DFT results

Compound, Symmetry, System, Method, Remark, Result
InHfBr3F2, "Cm, monoclinic", -, "an independent-particle absorption spectrum (r2SCAN+rVV10, shifted to G0W0's gap)", -, ν_d 29.9; polarization anisotropy of the absorption onset 0.32 eV; linear absorption coefficient at a wavelength of 230 nm 1.09 per μm; Δn at 230 nm 0.403; index of refraction at 230 nm 2.53; calculated offset of the absorption edge above E_g 0.70 eV
SrBr2O4, "Fddd, orthorhombic", "gap: HSE06, wavelength: 589, thickness: 500", "an independent-particle absorption spectrum (r2SCAN, shifted to HSE06's gap)", -, ν_d 21.7
S3O8, P1, "gap: HSE06, wavelength: 589, thickness: 500", "an independent-particle absorption spectrum (r2SCAN+rVV10, shifted to HSE06's gap)", -, ν_d 53.4
La2TiO4S, "Imm2, orthorhombic", -, "an independent-particle absorption spectrum (r2SCAN, shifted to G0W0's gap)", on G0W0's gap, ν_d 30.3; linear absorption coefficient at a wavelength of 315 nm 0.00 per μm; Δn at 315 nm 0.116; index of refraction at 315 nm 2.25